Calculated properties

[HSE] trigonal In₂Al₂PAs₃ in P3m1, (112̄0)-oriented surface, 6.2 Å film: mean distance to the closest neighbouring atom = 2.465 Å, z_max − z_min of the slab's atomic positions = 4.852 Å, closest atom–atom distance = 2.297 Å
[GGA-PBEsol] rhombohedral RhCoPt₂ in R3̄m, (112̄0)-oriented surface, 6.7 Å film: mean distance to the closest neighbouring atom = 2.524 Å, z_max − z_min of the slab's atomic positions = 5.264 Å, closest atom–atom distance = 2.390 Å
[GGA-PBEsol] tetragonal Mn₂FeB₂ in P4/mbm, (101)-oriented surface, 7.7 Å film: mean distance to the closest neighbouring atom = 1.978 Å, z_max − z_min of the slab's atomic positions = 7.100 Å, closest atom–atom distance = 1.779 Å
[r²SCAN] hexagonal La₂RhAs₂ in P6₃/mmc, (101̄0)-oriented surface, 11.0 Å film: mean distance to the closest neighbouring atom = 2.786 Å, z_max − z_min of the slab's atomic positions = 9.655 Å, closest atom–atom distance = 2.341 Å